rev-vdW-DF2 predicts that the reaction RhCl(CO)2* → Rh(CO)2* + Cl* on Al/Rh-terminated RhAl(110) precovered with 15.8 Rh per nm² (1.01 nm² cell) has a r(Rh···Cl) of the scissile bond in the transition structure of 2.71 Å, a ν_imag of the transition state (magnitude, slab frozen) of 47 cm⁻¹, a net atomic Bader charges summed over the adsorbate in the transition state of -0.76 e and a ΔZPE‡ (forward) of -0.04 eV.